DFT results

substrate-free HfO2 film with a thickness of 5 cation layers, cut parallel to the (111) plane of the polar Pca21 crystal, bulk P along [001], H2O surface density of 1 per 45 Å² on each of the two faces
functional: r²SCAN+rVV10
remark: not checked against measurements; includes the effect of the field from its faces' net charge
slab energy in excess of the bulk crystal and free H2O at 0 K, divided by the total area of both surfaces: 1.131 J/m²
excess energy over the bulk monoclinic (P21/c) polymorph and free H2O molecules at 0 K: 361.8 meV per cation

substrate-free ZrO2 film with a thickness of 6 cation layers, cut parallel to the (001) plane of the polar Pca21 crystal, polar direction [001], HF taken up on top and bottom (2 each per 27 Å² cell), faces identified by the polarization of the freshly cut slab
functional: HSE06 on r²SCAN+rVV10 geometries
remark: not checked against measurements; the film left that phase as it relaxed, and what it became depends on the search
slab energy in excess of the bulk crystal and free HF at 0 K, divided by the total area of both surfaces: -1.089 J/m²
excess energy over the bulk monoclinic (P21/c) polymorph and free HF molecules at 0 K: -239.6 meV per cation

vacuum-separated Hf0.5Zr0.5O2 (001) slab containing 6 cation planes and constructed from the tetragonal structure (space group P42/nmc), indexed with a = 3.6 Å, b = 3.6 Å, c = 5.2 Å, alternating Hf/Zr layers, coverage of 1 HCl per 26 Å² surface cell on each side
functional: HSE06 on r²SCAN+rVV10 geometries
remark: not checked against measurements; the film left that phase as it relaxed, and what it became depends on the search
slab energy in excess of the bulk crystal and free HCl at 0 K, divided by the total area of both surfaces: 0.105 J/m²
excess energy over the bulk monoclinic (P21/c) polymorph and free HCl molecules at 0 K: 152.4 meV per cation
total-energy change on adsorption per HCl added to the pristine slab (negative if stabilizing): -1.909 eV